Calculations on Fe on the Mg site in periclase (magnesium oxide) (charge +2, spin 2, about D4h symmetry, nucleus: Mg with 6 O at 2.06 to 2.14 Å, 3.01 Å from the atom with the most spin, mean of 4 alike) with PBEsol on HSE06 geometries yield a magnesium-25 quadrupole coupling constant eQV_zz/h of -2.19 MHz and a ∫(ρ↑ − ρ↓) dV over the atom's Voronoi cell of 0.004 electrons.